Computed values

TaPt₈ (space group I4/mmm) | r2SCAN+SOC | calculated VBM–CBM gap: 0.00 eV